DFT results

Zn in place of one Si atom in the top plane of the Si-terminated C54-TiSi2(111) surface, axes a < b < c by r2SCAN+rVV10 on rescaled rev-vdW-DF2 geometries (remark: the same calculation in rev-vdW-DF2 missed its lab check on pure metals; the clean surface is partly reconstructed) → substitution energy (Zn taken from solid Zn, Si returned to solid Si) 0.59 eV, segregation energy (from the like site 4.4 Å deep, negative if this site is favored) -0.26 eV
single F dopant replacing a host atom 3.0 Å under the Ru(101̄0) surface by BEEF-vdW on rescaled rev-vdW-DF2 geometries (remark: the same calculation in rev-vdW-DF2 missed its lab check on pure metals) → substitution energy (F taken from gaseous HF minus ½ H2, Ru returned to solid Ru) 4.33 eV, segregation energy (from the like site 4.6 Å deep, negative if this site is favored) 0.01 eV
substitutional W at the Rh site 2.3 Å below the Al/Rh-terminated RhAl(110) surface by BEEF-vdW on rescaled rev-vdW-DF2 geometries (remark: the same calculation in rev-vdW-DF2 missed its lab check on pure metals) → substitution energy (W taken from solid W, Rh returned to solid Rh) 3.62 eV, segregation energy (from the like site 4.3 Å deep, negative if this site is favored) 0.24 eV
substitutional O at a top-layer Si site of Co/Si-terminated CoSi₂(110), O moves off-site on relaxation by BEEF-vdW on rescaled rev-vdW-DF2 geometries (remark: the same calculation in rev-vdW-DF2 missed its lab check on pure metals; metastable, as the impurity lies lower away from the site) → substitution energy (O taken from gaseous H2O minus H2, Si returned to solid Si) 1.11 eV, segregation energy (from the like site 3.8 Å deep, negative if this site is favored) -1.72 eV
substitutional Ir at the Si site 0.3 Å below the Ni/Si-terminated NiSi(111) surface, lattice constants ordered b < a < c, iridium displaced from the site upon relaxation by RPBE on rescaled rev-vdW-DF2 geometries (remark: the same calculation in rev-vdW-DF2 missed its lab check on pure metals) → substitution energy (Ir taken from solid Ir, Si returned to solid Si) 0.97 eV, segregation energy (from the like site 4.9 Å deep, negative if this site is favored) -0.93 eV
O in place of one Si atom 2.7 Å below the Si-terminated hexagonal MoSi2(10-11) surface, O moves off-site on relaxation by RPBE on rescaled rev-vdW-DF2 geometries (remark: the same calculation in rev-vdW-DF2 missed its lab check on pure metals; metastable, as the impurity lies lower away from the site) → substitution energy (O taken from gaseous H2O minus H2, Si returned to solid Si) 2.60 eV, segregation energy (from the like site 4.5 Å deep, negative if this site is favored) -0.84 eV
single Zn-for-Ta substitution 0.8 Å under the terminating Si plane of TaSi₂(101̄2), Zn moves off-site on relaxation by r2SCAN+rVV10 on rescaled rev-vdW-DF2 geometries (remark: the same calculation in rev-vdW-DF2 missed its lab check on pure metals) → substitution energy (Zn taken from solid Zn, Ta returned to solid Ta) 1.87 eV, segregation energy (from the like site 4.2 Å deep, negative if this site is favored) -2.10 eV
substitutional Ag at a lattice site 2.2 Å below the stepped Ir(211) surface by r2SCAN+rVV10 on rescaled rev-vdW-DF2 geometries (remark: the same calculation in rev-vdW-DF2 missed its lab check on pure metals) → substitution energy (Ag taken from solid Ag, Ir returned to solid Ir) 1.23 eV, segregation energy (from the like site 4.6 Å deep, negative if this site is favored) -0.36 eV
Ta-site Rh in amorphous Ta₅₀N₃₂O₁₈, averaged over sites by RPBE on r2SCAN geometries (remark: not checked against measurements; a learned potential made the glass) → substitution energy (against bulk Rh and bulk Ta) 0.66 eV
Ti-site Au in amorphous Ti₄₂Si₈N₅₀, averaged over sites by PBEsol on r2SCAN geometries (remark: not checked against measurements; a learned potential made the glass) → substitution energy (against bulk Au and bulk Ti) 3.87 eV
single substitutional Ga impurity in the surface plane of Mo(111) by rev-vdW-DF2 (remark: this method missed its lab check on pure metals) → substitution energy (Ga taken from gaseous GaH3 minus 3/2 H2, Mo returned to solid Mo) -2.97 eV, segregation energy (from the like site 5.2 Å deep, negative if this site is favored) -1.82 eV
P in place of one Cu atom 1.2 Å below the Cu(110) surface, P relaxes off the site by rev-vdW-DF2 (remark: this method missed its lab check on pure metals) → substitution energy (P taken from gaseous PH3 minus 3/2 H2, Cu returned to solid Cu) -0.53 eV, segregation energy (from the like site 3.7 Å deep, negative if this site is favored) -0.41 eV
substitutional S on one Si site 4.1 Å below the Si-terminated NbSi₂(101̄2) surface by BEEF-vdW on rescaled rev-vdW-DF2 geometries (remark: the same calculation in rev-vdW-DF2 missed its lab check on pure metals) → substitution energy (S taken from gaseous H2S minus H2, Si returned to solid Si) 0.58 eV
substitutional Zn at the Co site 4.3 Å below the Co/Si-terminated CoSi(100) surface by r2SCAN+rVV10 on rescaled rev-vdW-DF2 geometries (remark: the same calculation in rev-vdW-DF2 missed its lab check on pure metals; the slab may have a lower magnetic state; the clean slab may be magnetic) → substitution energy (Zn taken from solid Zn, Co returned to ferromagnetic solid Co) 1.96 eV
substitutional N at the Si site 5.0 Å below the Si/Ti-terminated TiSi(210) surface, axes b < c < a by RPBE on rescaled rev-vdW-DF2 geometries (remark: the same calculation in rev-vdW-DF2 missed its lab check on pure metals) → substitution energy (N taken from gaseous NH3 minus 3/2 H2, Si returned to solid Si) 1.82 eV
Br in place of one Nb atom 2.2 Å below the Nb(110) surface by r2SCAN+rVV10 on rescaled rev-vdW-DF2 geometries (remark: the same calculation in rev-vdW-DF2 missed its lab check on pure metals) → substitution energy (Br taken from gaseous HBr minus ½ H2, Nb returned to solid Nb) 2.13 eV, segregation energy (from the like site 4.6 Å deep, negative if this site is favored) 0.56 eV